Calculated properties

1. NaLiAg2HfS4 (space group P-42m): DFT-r2SCAN enthalpy of formation -1.12 eV atom⁻¹
2. CaRu3B2 (space group P6/mmm): MS-PBEl enthalpy of formation -0.19 eV atom⁻¹
3. Zr2HfN (space group No. 194): DFT-HSE06 enthalpy of formation -0.94 eV atom⁻¹
4. Cu3AsTe2Se2 (space group No. 5): DFT (LDA) (remark: doubtful: it includes the strain energy of another functional's geometry) enthalpy of formation -0.04 eV atom⁻¹
5. MnCoNi2Te8 (space group No. 12): DFT (LDA) (remark: not the ground state; doubtful: it includes the strain energy of another functional's geometry) enthalpy of formation -0.19 eV atom⁻¹
6. Ca2Y4PtAu5 (space group I4/mmm): DFT-PBEsol enthalpy of formation -0.88 eV atom⁻¹
7. Si3Ge2Sn (space group No. 119): DFT-PBEsol enthalpy of formation 0.07 eV atom⁻¹
8. CdMg2S3 (space group Cc): DFT (LDA) (remark: doubtful: it includes the strain energy of another functional's geometry) enthalpy of formation -1.23 eV atom⁻¹
9. ordered W3Ge0.5Si0.5 (space group No. 200): DFT-HSE06 enthalpy of formation 0.07 eV atom⁻¹
10. ordered Mg0.75Zn0.25Se (space group No. 166): DFT-r2SCAN enthalpy of formation -1.22 eV atom⁻¹
11. Y6LuScO2 (space group No. 225): DFT-HSE06 enthalpy of formation -1.09 eV atom⁻¹
12. HfZr2Pd (space group No. 123): BLYP enthalpy of formation -0.38 eV atom⁻¹
13. Sr2CaInC (space group No. 123): DFT-HSE06 enthalpy of formation 0.19 eV atom⁻¹
14. InAl5 (space group No. 47): PET-OMat-S (machine-learned potential) (remark: doubtful: it relaxed to a cell whose proportions differ from the given one's by over 8%) enthalpy of formation 0.08 eV atom⁻¹
15. Ta5ZrC3 (space group No. 156): r2SCAN-L (remark: doubtful: it includes the strain energy of another functional's geometry) enthalpy of formation -0.65 eV atom⁻¹
16. KRbPdO2 (space group No. 12): DFT (LDA) (remark: doubtful: it includes the strain energy of another functional's geometry) enthalpy of formation -1.24 eV atom⁻¹